{"compound": "InGaO3", "space_group": "R-3", "system": "+1% [1-100] uniaxial strain", "method": "PBEsol", "cell length a [Å]": 5.276, "unit cell dimension c [Å]": 14.08, "crystal density [g/cc]": 6.875, "mean nearest-neighbour distance [Å]": 1.989, "minimum first-shell coordination distance d_min of In [Å]": 2.109, "distance from In to its farthest first-shell neighbor [Å]": 2.289}
{"compound": "HfTiO4", "space_group": "P2_1/c", "method": "PBEsol", "ΔE (vs. P4/mmm phase) [meV/atom]": -137.3}
{"compound": "Ti2PN", "space_group": "P4/mmm", "system": "at p = 12 GPa", "method": "PBE", "mean atomic volume [Å^3/atom]": 12}
{"compound": "In3Ga2AlP6", "space_group": "Cm", "method": "SCAN", "remark": "doubtful: it includes the strain energy of another functional's geometry", "enthalpy of formation [eV atom⁻¹]": -0.4}
{"compound": "TaWNb", "space_group": "P3m1", "method": "PBE", "enthalpy of formation [eV atom⁻¹]": 0.3}
{"compound": "In3Ga5TeSe7", "space_group": "Cm", "system": "(100) in-plane biaxial strain of +2.4%", "method": "PBE+D4", "remark": "doubtful: the gap is so narrow that the bands may be crossed or inverted", "calculated minimum vertical band gap [eV]": 0.079}
{"compound": "HfZr2TaSe8", "space_group": "C2/m", "method": "PBE+D3(BJ)", "enthalpy of formation [eV atom⁻¹]": -1.2}
{"compound": "cubic perovskite SrTiO3", "system": "(001) in-plane biaxial strain of -1.5%", "method": "LAK", "energy difference ΔE with respect to the unstrained lattice [meV/atom]": 6.898, "mean in-plane normal stress in the tension-positive convention [GPa]": -6.213}
{"compound": "cobalt pentlandite (Co9S8)", "system": "-1% [001] uniaxial strain", "method": "PBEsol", "electronic density of states near the Fermi level (within about 0.4 eV) [states/eV per atom]": 0.394, "energy difference ΔE with respect to the unstrained lattice [meV/atom]": 0.959, "uniaxial stress σ (positive in tension) [GPa]": -2.249}
{"compound": "Na2VAlO4", "space_group": "C2/m", "system": "spins alternating (110) planes", "method": "HSE03", "highest spin magnetic moment among all atomic sites [Bohr magnetons]": 1.544}
{"compound": "SbAuNiSn", "space_group": "P3m1", "method": "PBE", "mean atomic volume [Å^3/atom]": 21}
{"compound": "In2AuSb3", "space_group": "Cm", "system": "P1 order", "method": "PBEsol", "enthalpy of formation [eV atom⁻¹]": 0.0}